Calculated properties

1. zinc blende SiC, Mg dopant on a Si site (MgSi), 3C polytype, charge 0, spin 1, about C3v symmetry, nucleus: C with 4 Si at 1.88 to 1.89 Å, 2.92 Å from the atom with the most spin, mean of 6 alike: HSE smallest-magnitude principal component of the carbon-13 HFC tensor 2.49 MHz, intermediate-magnitude principal value of the ¹³C hyperfine tensor 2.57 MHz, largest-magnitude principal value of the ¹³C hyperfine tensor 10.6 MHz, core contribution to A_iso(¹³C) -2.88 MHz